{"formula": "Ag4Si2TeSSe4", "sg": "Cm", "case": "1 + 1 superlattice", "xc": "r²SCAN", "energy of formation [eV per atom]": -0.30}
{"formula": "Mn4Co2SnSi", "sg": "P-4m2", "case": "1:1 superlattice", "xc": "GGA-PBEsol", "remark": "doubtful", "energy of formation [eV per atom]": -0.17}
{"formula": "BaAu2AlGa", "sg": "Pmm2", "case": "1:1 superlattice", "xc": "GGA-PBEsol", "energy of formation [eV per atom]": -0.61}
{"formula": "Mo2RhCu5", "sg": "Amm2", "xc": "r²SCAN", "density of states within about 0.4 eV of the Fermi level [states/eV per atom]": 0.780}
{"formula": "VIrNiSi3", "sg": "R3m", "xc": "HSE06", "volume [Å³ per atom]": 14.2}
{"formula": "Nb3TaTiMo2", "sg": "R-3m", "case": "2:2 superlattice", "xc": "HISS", "density of states within about 0.4 eV of the Fermi level [states/eV per atom]": 0.751}
{"formula": "TaAs", "sg": "Pnma", "xc": "HSE06", "energy of formation [eV per atom]": -0.65}
{"formula": "Rb2K2AgAuP2", "sg": "C2", "case": "1:1 superlattice", "xc": "HSE06", "mean electron mass [electron masses]": 0.37}
{"formula": "Y2PdAl", "sg": "Amm2", "xc": "r²SCAN", "calculated band gap [eV]": 0.00}
{"formula": "In4SeS", "sg": "R3m", "case": "1:1 superlattice", "xc": "r²SCAN", "calculated band gap [eV]": 0.00}
{"formula": "WMoRu2", "sg": "P4/mmm", "xc": "LDA", "density of states within about 0.4 eV of the Fermi level [states/eV per atom]": 0.984}
{"formula": "TaWRu4In2", "sg": "P-3m1", "case": "3:3 superlattice", "xc": "GGA-PBEsol", "density of states within about 0.4 eV of the Fermi level [states/eV per atom]": 0.773}
{"formula": "Sr2FeCuO4", "sg": "C2/m", "case": "2:2 superlattice", "xc": "GGA-PBEsol", "remark": "not the ground state", "largest spin moment on one atom [μB]": 2.402}
{"formula": "RhSnPb", "sg": "Pba2", "case": "2:2 superlattice", "xc": "r²SCAN", "density of states within about 0.4 eV of the Fermi level [states/eV per atom]": 0.414}
{"formula": "GeS2", "sg": "I-42d", "xc": "GGA-PBEsol", "elastic constant C44 [GPa]": 25.64, "Poisson's ratio (Hill average)": 0.231, "longitudinal speed of sound in a polycrystal [km/s]": 3.542, "transverse speed of sound in a polycrystal [km/s]": 2.096, "elastic Debye temperature [K]": 241.8, "lab value": "GeS2 (amorphous): Debye temperature 170 K (low-temperature limit)"}
{"formula": "ZrTaNbN", "sg": "P4mm", "case": "1 + 1 superlattice", "xc": "PBEsol+DMFT", "largest lasting moment of a d shell in the paramagnet [μB]": 0.153, "largest instantaneous moment of a d shell [μB]": 1.734, "mass enhancement of the quasiparticles": 1.052}
{"formula": "AuCu2", "sg": "Cmcm", "xc": "BLYP", "density of states within about 0.4 eV of the Fermi level [states/eV per atom]": 0.273}
{"formula": "Bi4TeSeS", "sg": "R-3m", "case": "2 + 2 superlattice", "xc": "r²SCAN+D3(BJ)", "energy of formation [eV per atom]": -0.29}
{"formula": "Zr3Ta3AlIr", "sg": "R32", "case": "2:2 superlattice", "xc": "HSE06", "calculated band gap [eV]": 0.00}
{"formula": "SnAt2", "case": "nanosheet, bilayer, parallel stacking, At over At", "xc": "LDA", "ionization potential [eV]": 5.37}
{"formula": "InGaAl2Sb2As2", "sg": "P222", "case": "2:2 superlattice", "xc": "r²SCAN", "density of states within about 0.4 eV of the Fermi level [states/eV per atom]": 0.349}
{"formula": "BiSbNb2O8", "sg": "Cm", "case": "1 + 1 superlattice", "xc": "M06", "onset of strong absorption (10 per μm) [eV]": 4.748, "reflectance at 589 nm [%]": 15.65, "refractive index at 589 nm": 2.309, "extinction coefficient at 589 nm": 0.000, "refractive index at 193 nm": 2.860, "extinction coefficient at 193 nm": 1.178}
{"formula": "IrNi4", "sg": "I4/m", "xc": "MS-B86bl", "net moment [μB per atom]": 0.54}
{"formula": "TaNbIr6", "sg": "P-6m2", "case": "1:1 superlattice", "xc": "LDA", "remark": "doubtful: it includes the strain energy of another functional's geometry", "energy of formation [eV per atom]": -0.63}